| formula | system | functional | remark | O K-edge σ_abs at peak 1 of 3 [Mb] | absolute height of the 2nd of 3 peaks in the oxygen K-edge absorption spectrum [Mb] | O K-edge XAS peak height (absolute cross section, 3rd of 3 peaks) [Mb] |
|---|---|---|---|---|---|---|
| amorphous InGaZnO4 (cooled at 270 K/ps) | O atom (neighbours Ga at 1.84 Å (which has 4 O), Zn at 1.97 Å (4 O), In at 2.08 Å (6 O)), defect-free, quenched sample 6, 1 eV broadening, energy scale calibrated to ZnO's measured peak | r²SCAN with a full core hole | not checked against measurements; a learned potential made the glass | 1.07 | 0.68 | 0.60 |